Within CCSD(T)//ωB97X-D3(BJ), the gas-phase dissociative electron attachment e⁻ + PCl2(OtBu) → PCl2⁻ + OtBu (remark: not checked against measurements) is found to have a thermochemical onset at 0 K of 2.12 eV.

Within r²SCAN+rVV10, the band of the Ru-Ti stretch of Ti bonded to three Cl and Ru (mixed with the Ti-Cl stretch of Cl bonded to two Ru and Ti; one mode per cell) at the reacting site after the step TiCl4 → TiCl3* + Cl* on adsorbate-free Ru(0001) (slab model with a cell area of 1.0 nm²) (remark: not checked against measurements; the product may have lower forms) is found to have an IR intensity per cell with the field normal to the surface of 3.3 km/mol.